Zr4CB3 (P2/m) was studied in DFT-r2SCAN, where its mean distance between the boron site and the 6 closest atoms equals 2.444 Å.